CsTlI2 [R3m]
functional: DFT-PBEsol
electron band mass: 0.37 m_e